Computed values

Task: estimate the HSE06 on r²SCAN geometries result for a Ga atom (neighbours O at 1.84, 1.86 and 1.96 Å; H at 1.55 Å; nearest metal Ga at 3.12 Å; 1.55 Å from the defect) at an O vacancy holding one H (charge 0; as H on metal; the missing O was bonded to 2 Ga and 1 Zn; nearest metals Ga at 1.8 Å, Ga at 1.8 Å, Ga at 3.5 Å, Zn at 3.6 Å and Zn at 3.6 Å) in amorphous Ga-Zn oxide (Ga:Zn = 1:1) (remark: not checked against measurements; a learned potential made the glass; this method's Ga and In couplings were 30 to 70% too small in two measured radicals; the isotropic part lacks core polarization; this form is never the stable one in HSE06).
Answer: isotropic hyperfine coupling a$_{iso}$ of gallium-69 160 MHz, principal hyperfine parameter A$_{ii}$(⁶⁹Ga), smallest by absolute value 145 MHz, principal value of A(⁶⁹Ga) with the second-largest magnitude 146 MHz and largest-magnitude principal value of the ⁶⁹Ga hyperfine tensor 190 MHz